{"formula": "AgH2OCl", "sg": "Pmma", "case": "(001) in-plane biaxial strain of +2%", "xc": "PBEsol", "median photon energy hν for optical transitions [eV]": 8.118, "elastic strain energy [meV per atom]": 0.840, "mean in-plane normal stress in the tension-positive convention [GPa]": 0.613}